DFT results

MgTaNi2 [P4/mmm, #123] (on the lattice of MgTaRh2) was studied in PBEsol+DMFT, where its largest paramagnetic-state d-shell local moment at long times equals 0.065 μB, its largest equal-time local magnetic moment of any d shell equals 1.019 μB and its quasiparticle mass enhancement 1/Z equals 1.180.
Within PET-MAD-S 1.6 (machine-learned potential), LiCaSb [P4/nmm] is found to have a lowest q = 0 optical phonon frequency ν_opt (minus sign if imaginary) of 82.26 cm^-1.
Within r2SCAN, Hf2GeN [P6_3/mmc, #194] is found to have a volume of 15.2 Å³ per atom.
Within HISS+SOC, BaHfV2O8 [P-3m1, #164] is found to have a lowest q = 0 optical phonon frequency ν_opt (minus sign if imaginary) of 18.72 cm^-1.
FrRbAg2Te2 [P-3m1, #164] (+1.12% shear strain between [11-20] and [1-100]) was studied in HSE06, where its lowest q = 0 optical phonon frequency ν_opt (minus sign if imaginary) equals 32.81 cm^-1.
Zr3Pt2PdZn3 [P-62m] was studied in r2SCAN+SOC, where its volume equals 17.3 Å³ per atom.
Within HSE06, CuInSi2O6 [R32, #155] is found to have a volume of 8.7 Å³ per atom.
Th2N2BrCl [P4mm] was studied in HSE06, where its theoretical band gap Eg equals 3.72 eV.
Within HSE06, HgCdSSe [P6_3mc, #186] is found to have a theoretical band gap Eg of 0.74 eV.
Within r2SCAN, Ti2CrH2 [I4/mmm, #139] is found to have a ρ of 5.056 g/cc, an average nearest-neighbour interatomic distance of 2.049 Å, a cell length a of 3.124 Å, a cell parameter along the c axis of 10.08 Å and a mean distance between the chromium site and the 8 closest atoms of 2.633 Å.
Within optB88-vdW, BaSrBiI [R3m, #160] (remark: without LO-TO splitting) is found to have a highest Γ-point phonon frequency of 121 cm^-1.
ordered Ge0.625Si0.375 [Amm2, #38] was studied in GFN1-xTB (tight binding), where its lowest q = 0 optical phonon frequency ν_opt (minus sign if imaginary) equals 57.01 cm^-1.